- BaMn2BiAs (space group I4mm, #107): r2SCAN (remark: not the ground state; doubtful: it relaxed to a cell whose proportions differ from the given one's by over 8%; without LO-TO splitting) highest Γ-point phonon frequency 199 cm-1
- In2AlN3 (space group P-3m1, #164), at 9 GPa: PBEsol (remark: without LO-TO splitting) highest Γ-point phonon frequency 639 cm-1
- GaInSb2Te6 (space group Imm2, #44): r2SCAN (remark: without LO-TO splitting) highest Γ-point phonon frequency 139 cm-1
- Mg2Sc2MoWO8 (space group C2/m, #12), at 10 GPa: HSE06 (remark: not the ground state; without LO-TO splitting) highest Γ-point phonon frequency 711 cm-1
- ZnAl2SiN4 (space group Pm, #6): PBEsol (remark: without LO-TO splitting) highest Γ-point phonon frequency 930 cm-1
- HfZrTiS6 (space group Cm, #8), -2.4% uniaxial strain along [010]: r²SCAN+D3(BJ) (remark: without LO-TO splitting) highest Γ-point phonon frequency 360 cm-1
- ordered Hf0.25Ti0.75O2 (space group Pm, #6): r2SCAN (remark: without LO-TO splitting) highest Γ-point phonon frequency 1005 cm-1
- WMoSn (space group I4/mmm), at 1.5 GPa: r2SCAN (remark: without LO-TO splitting) highest Γ-point phonon frequency 259 cm-1